Calculated properties

1. As4CoCr3 (P2/m, monoclinic): PET-OMat-S (machine-learned potential) Hill shear modulus 46.34 GPa, polycrystalline Young's modulus (Hill) 119.5 GPa
2. Al2LaLuO6 (P-3m1, trigonal): MACE-MPA-0+D3(BJ) (machine-learned potential) Hill shear modulus 63.68 GPa, polycrystalline Young's modulus (Hill) 168.4 GPa, elastic constant C11 192.9 GPa, elastic constant C12 118.0 GPa, elastic constant C13 141.1 GPa, elastic constant C33 267.6 GPa
3. Co3NiRuSi10 (Imm2, orthorhombic): SevenNet-l3i5 (machine-learned potential) (remark: doubtful: it relaxed to a cell whose proportions differ from the given one's by over 8%) Hill shear modulus 28.02 GPa, polycrystalline Young's modulus (Hill) 79.59 GPa, Poisson's ratio (Hill) 0.420, longitudinal wave speed c_L in a polycrystal 6.302 km/s, v_t (polycrystal) 2.339 km/s, Debye temperature from elastic wave velocities 333.3 K
4. AuBr6Cs2P (P4/mmm, tetragonal): PET-OMAD-S (machine-learned potential) Hill shear modulus 13.06 GPa, polycrystalline Young's modulus (Hill) 33.81 GPa, elastic constant C11 68.67 GPa, elastic constant C12 22.37 GPa, elastic constant C13 14.51 GPa, elastic constant C33 30.09 GPa
5. GeSi5Sn2 (Cmm2, orthorhombic): GFN1-xTB (tight binding) Hill shear modulus 31.75 GPa, polycrystalline Young's modulus (Hill) 82.85 GPa, Poisson's ratio (Hill) 0.305, estimated Vickers hardness (empirical correlation) 4.794 GPa, longitudinal wave speed c_L in a polycrystal 5.343 km/s, v_t (polycrystal) 2.832 km/s
6. 4H-Ge (P63/mmc, hexagonal): vdW-DF-cx Hill shear modulus 40.34 GPa, polycrystalline Young's modulus (Hill) 99.85 GPa, elastic constant C11 119.9 GPa, elastic constant C12 38.46 GPa, elastic constant C13 27.38 GPa, elastic constant C33 145.0 GPa; vs experiment: Ge (Fd-3m): shear modulus = 54.5 GPa (isotropic aggregate from single-crystal data), Young's modulus = 128 GPa
7. AlBiLuO6Sc (R3, rhombohedral): PBE Hill shear modulus 67.33 GPa, polycrystalline Young's modulus (Hill) 175.3 GPa, elastic constant C11 272.8 GPa, elastic constant C12 134.0 GPa, elastic constant C13 89.83 GPa
8. In4SSe2Te (P3m1, trigonal): SevenNet-l3i5+D3(BJ) (machine-learned potential) Hill shear modulus 10.88 GPa, polycrystalline Young's modulus (Hill) 29.03 GPa, elastic constant C11 55.57 GPa, elastic constant C12 28.40 GPa, elastic constant C13 16.29 GPa, elastic constant C33 38.46 GPa